Simulation summary

ditungsten nitride (W₂N) (space group I4₁/amd), randomly distributed N vacancies, c = 6.2/100 per lattice site, or 19% relative to N sites only / DFT (PBEsol) / typical dNN(N–N) 2.82 Å / typical nearest-neighbor distance from N to W 2.10 Å / typical dNN(W–W) 2.71 Å
amorphous-phase TaN, quenched from the melt / DFT (PBEsol) (remark: a learned potential made the glass) / N-to-closest-N separation (typ.) 2.66 Å / typical distance from N to its nearest Ta neighbor 2.04 Å / Ta-to-closest-Ta separation (typ.) 2.84 Å
TiC (space group Fm-3m), randomly placed N atoms on C sites, 12.0 per 100 lattice sites, or 24% of the C sites / DFT (PBEsol) / typical dNN(N–N) 3.00 Å / typical nearest-neighbor distance from N to C 3.00 Å / typical nearest-neighbor distance from N to Ti 2.13 Å / typical dNN(C–C) 3.01 Å / typical nearest-neighbor distance from C to Ti 2.13 Å / typical dNN(Ti–Ti) 3.01 Å
nickel disilicide (NiSi₂) (space group Fm3̄m), randomly distributed N interstitials, N_defects/N_sites = 12.1/100 / DFT (PBEsol) (remark: not fully relaxed) / typical dNN(N–N) 2.91 Å / typical nearest-neighbor distance from N to Ni 1.91 Å / typical nearest-neighbor distance from N to Si 1.71 Å / typical dNN(Ni–Ni) 3.61 Å / typical nearest-neighbor distance from Ni to Si 2.27 Å / typical dNN(Si–Si) 2.53 Å
Al (space group Fm-3m), randomly placed interstitial N atoms, 12.0 per 100 lattice sites / DFT (PBEsol) / typical dNN(N–N) 3.13 Å / typical nearest-neighbor distance from N to Al 1.87 Å / typical dNN(Al–Al) 2.79 Å
amorphous-phase Ru₈₀N₂₀, quenched from the melt / DFT (PBEsol) (remark: a learned potential made the glass) / N-to-closest-N separation (typ.) 2.78 Å / typical distance from N to its nearest Ru neighbor 1.95 Å / Ru-to-closest-Ru separation (typ.) 2.54 Å
ditantalum nitride (Ta₂N) (space group P3̄m1), randomly distributed Ta vacancies, c = 12.1/100 per lattice site, or 18% relative to Ta sites only / DFT (PBEsol) / typical dNN(N–N) 2.97 Å / typical nearest-neighbor distance from N to Ta 2.07 Å / typical dNN(Ta–Ta) 2.89 Å
amorphous-phase Ta₃₆Al₅₄N₁₀, quenched from the melt / DFT (PBEsol) (remark: a learned potential made the glass) / N-to-closest-N separation (typ.) 3.15 Å / typical distance from N to its nearest Ta neighbor 2.06 Å / typical distance from N to its nearest Al neighbor 2.02 Å / Ta-to-closest-Ta separation (typ.) 2.83 Å / typical distance from Ta to its nearest Al neighbor 2.70 Å / Al-to-closest-Al separation (typ.) 2.61 Å
amorphous Cu65N35, melt-quenched / DFT (PBEsol) (remark: some light atoms bonded to each other; partly a metal with trapped N2 molecules; its elements have begun to separate, so it may depend on the cell's size; not fully relaxed; a learned potential made the glass) / N-to-closest-N separation (typ.) 1.69 Å / typical distance from N to its nearest Cu neighbor 1.90 Å / Cu-to-closest-Cu separation (typ.) 2.43 Å
rhodium aluminide (RhAl) (space group Pm3̄m), randomly distributed N interstitials, N_defects/N_sites = 6.1/100 / DFT (PBEsol) (remark: a cell changed shape, which a film might not allow; not fully relaxed) / typical dNN(N–N) 3.59 Å / typical nearest-neighbor distance from N to Al 1.84 Å / typical nearest-neighbor distance from N to Rh 2.11 Å / typical dNN(Al–Al) 2.90 Å / typical nearest-neighbor distance from Al to Rh 2.52 Å / typical dNN(Rh–Rh) 2.92 Å